Task: estimate the PBE result for Pt$_{3}$NiSi$_{4}$ (Pm) (+1% equibiaxial strain in (001)).
Answer: cell parameter a 5.555 Å, b lattice parameter 3.605 Å, c-axis lattice parameter 5.891 Å, volumetric mass density 10.64 g/cm^3, mean NN distance 2.392 Å and shortest Si–X distance (X in the first shell) 2.367 Å